Calculated properties

Calculations on holes in Sr5P4 (space group Cmce) with HSE06+SOC yield an absolute Seebeck coefficient S(T = 600 K) at doping level N = 1e+18 cm⁻³ of 604 μV/K, an absolute Seebeck coefficient S(T = 600 K) at doping level N = 1e+19 cm⁻³ of 406 μV/K, an absolute Seebeck coefficient S(T = 600 K) at doping level N = 1e+20 cm⁻³ of 209 μV/K and an absolute Seebeck coefficient S(T = 600 K) at doping level N = 1e+21 cm⁻³ of 43 μV/K.
Calculations on n-type conduction in In3GaF6 (space group Fmmm, no. 69) with r2SCAN+SOC yield an absolute Seebeck coefficient S(T = 600 K) at doping level N = 1e+18 cm⁻³ of -634 μV/K, an absolute Seebeck coefficient S(T = 600 K) at doping level N = 1e+19 cm⁻³ of -436 μV/K, an absolute Seebeck coefficient S(T = 600 K) at doping level N = 1e+20 cm⁻³ of -246 μV/K and an absolute Seebeck coefficient S(T = 600 K) at doping level N = 1e+21 cm⁻³ of -85 μV/K.
With HSE06+SOC, we obtain for n-type conduction in Cs2PtCl4 (space group P4/mmm, no. 123) an absolute Seebeck coefficient S(T = 600 K) at doping level N = 1e+18 cm⁻³ of -660 μV/K, an absolute Seebeck coefficient S(T = 600 K) at doping level N = 1e+19 cm⁻³ of -462 μV/K, an absolute Seebeck coefficient S(T = 600 K) at doping level N = 1e+20 cm⁻³ of -266 μV/K and an absolute Seebeck coefficient S(T = 600 K) at doping level N = 1e+21 cm⁻³ of -83 μV/K.
With r2SCAN+SOC, we obtain for n-type conduction in SrSiTeO6 (space group P312, no. 149) an absolute Seebeck coefficient S(T = 600 K) at doping level N = 1e+18 cm⁻³ of -514 μV/K, an absolute Seebeck coefficient S(T = 600 K) at doping level N = 1e+19 cm⁻³ of -318 μV/K, an absolute Seebeck coefficient S(T = 600 K) at doping level N = 1e+20 cm⁻³ of -141 μV/K and an absolute Seebeck coefficient S(T = 600 K) at doping level N = 1e+21 cm⁻³ of -40 μV/K.
With r2SCAN+SOC, we obtain for n-type conduction in GaGeF5 (space group Immm, no. 71) an absolute Seebeck coefficient S(T = 600 K) at doping level N = 1e+18 cm⁻³ of -637 μV/K, an absolute Seebeck coefficient S(T = 600 K) at doping level N = 1e+19 cm⁻³ of -439 μV/K, an absolute Seebeck coefficient S(T = 600 K) at doping level N = 1e+20 cm⁻³ of -247 μV/K and an absolute Seebeck coefficient S(T = 600 K) at doping level N = 1e+21 cm⁻³ of -84 μV/K.
Calculations on n-type conduction in CsTbS2 (space group P63/mmc, no. 194) with r2SCAN+SOC yield an absolute Seebeck coefficient S(T = 600 K) at doping level N = 1e+18 cm⁻³ of -607 μV/K, an absolute Seebeck coefficient S(T = 600 K) at doping level N = 1e+19 cm⁻³ of -410 μV/K, an absolute Seebeck coefficient S(T = 600 K) at doping level N = 1e+20 cm⁻³ of -218 μV/K and an absolute Seebeck coefficient S(T = 600 K) at doping level N = 1e+21 cm⁻³ of -67 μV/K.
Calculations on p-type carriers in C4H12F2Ga2N2O8P2 (space group P-1, no. 2) with HSE06+SOC (remark: The holes are so heavy that they may hop rather than move in bands, which the calculation assumes) yield an absolute Seebeck coefficient S(T = 600 K) at doping level N = 1e+18 cm⁻³ of 817 μV/K, an absolute Seebeck coefficient S(T = 600 K) at doping level N = 1e+19 cm⁻³ of 619 μV/K, an absolute Seebeck coefficient S(T = 600 K) at doping level N = 1e+20 cm⁻³ of 420 μV/K and an absolute Seebeck coefficient S(T = 600 K) at doping level N = 1e+21 cm⁻³ of 221 μV/K.
Calculations on n-type conduction in BaZn(CO3)2 (space group R-3, no. 148) with HSE06+SOC yield an absolute Seebeck coefficient S(T = 600 K) at doping level N = 1e+18 cm⁻³ of -557 μV/K, an absolute Seebeck coefficient S(T = 600 K) at doping level N = 1e+19 cm⁻³ of -360 μV/K, an absolute Seebeck coefficient S(T = 600 K) at doping level N = 1e+20 cm⁻³ of -174 μV/K and an absolute Seebeck coefficient S(T = 600 K) at doping level N = 1e+21 cm⁻³ of -52 μV/K.
Calculations on n-type conduction in AgZn2GaSe4 (space group Pm, no. 6) with HSE06+SOC yield an absolute Seebeck coefficient S(T = 600 K) at doping level N = 1e+18 cm⁻³ of -327 μV/K, an absolute Seebeck coefficient S(T = 600 K) at doping level N = 1e+19 cm⁻³ of -151 μV/K and an absolute Seebeck coefficient S(T = 600 K) at doping level N = 1e+20 cm⁻³ of -51 μV/K.
Calculations on n-type conduction in ScSe2 (space group C2/m, no. 12) with r2SCAN+SOC yield an absolute Seebeck coefficient S(T = 600 K) at doping level N = 1e+18 cm⁻³ of -643 μV/K, an absolute Seebeck coefficient S(T = 600 K) at doping level N = 1e+19 cm⁻³ of -445 μV/K, an absolute Seebeck coefficient S(T = 600 K) at doping level N = 1e+20 cm⁻³ of -251 μV/K and an absolute Seebeck coefficient S(T = 600 K) at doping level N = 1e+21 cm⁻³ of -88 μV/K.
With r2SCAN+SOC, we obtain for p-type carriers in Ba2Hf3O8 (space group C2/m, no. 12) an absolute Seebeck coefficient S(T = 600 K) at doping level N = 1e+18 cm⁻³ of 821 μV/K, an absolute Seebeck coefficient S(T = 600 K) at doping level N = 1e+19 cm⁻³ of 623 μV/K, an absolute Seebeck coefficient S(T = 600 K) at doping level N = 1e+20 cm⁻³ of 424 μV/K and an absolute Seebeck coefficient S(T = 600 K) at doping level N = 1e+21 cm⁻³ of 226 μV/K.
Calculations on holes in Ag2BeSiS4 (space group I-4) with HSE06+SOC yield an absolute Seebeck coefficient S(T = 600 K) at doping level N = 1e+18 cm⁻³ of 760 μV/K, an absolute Seebeck coefficient S(T = 600 K) at doping level N = 1e+19 cm⁻³ of 562 μV/K, an absolute Seebeck coefficient S(T = 600 K) at doping level N = 1e+20 cm⁻³ of 366 μV/K and an absolute Seebeck coefficient S(T = 600 K) at doping level N = 1e+21 cm⁻³ of 184 μV/K.
Calculations on n-type conduction in Y2Si2O7 (space group P21/m, no. 11) with HSE06+SOC yield an absolute Seebeck coefficient S(T = 600 K) at doping level N = 1e+18 cm⁻³ of -489 μV/K, an absolute Seebeck coefficient S(T = 600 K) at doping level N = 1e+19 cm⁻³ of -294 μV/K and an absolute Seebeck coefficient S(T = 600 K) at doping level N = 1e+20 cm⁻³ of -122 μV/K.
Calculations on p-type carriers in n = 2 Ruddlesden–Popper Sr3Ti2O7 with r2SCAN+SOC yield an absolute Seebeck coefficient S(T = 600 K) at doping level N = 1e+18 cm⁻³ of 789 μV/K, an absolute Seebeck coefficient S(T = 600 K) at doping level N = 1e+19 cm⁻³ of 591 μV/K, an absolute Seebeck coefficient S(T = 600 K) at doping level N = 1e+20 cm⁻³ of 395 μV/K and an absolute Seebeck coefficient S(T = 600 K) at doping level N = 1e+21 cm⁻³ of 220 μV/K.
With HSE06+SOC, we obtain for p-type carriers in Cu3TaSe3S (space group R3m, no. 160) an absolute Seebeck coefficient S(T = 600 K) at doping level N = 1e+18 cm⁻³ of 617 μV/K, an absolute Seebeck coefficient S(T = 600 K) at doping level N = 1e+19 cm⁻³ of 422 μV/K, an absolute Seebeck coefficient S(T = 600 K) at doping level N = 1e+20 cm⁻³ of 247 μV/K and an absolute Seebeck coefficient S(T = 600 K) at doping level N = 1e+21 cm⁻³ of 112 μV/K.
With HSE06+SOC, we obtain for n-type conduction in Be2GeSiP4 (space group I-4, no. 82) an absolute Seebeck coefficient S(T = 600 K) at doping level N = 1e+18 cm⁻³ of -469 μV/K, an absolute Seebeck coefficient S(T = 600 K) at doping level N = 1e+19 cm⁻³ of -277 μV/K, an absolute Seebeck coefficient S(T = 600 K) at doping level N = 1e+20 cm⁻³ of -132 μV/K and an absolute Seebeck coefficient S(T = 600 K) at doping level N = 1e+21 cm⁻³ of -75 μV/K.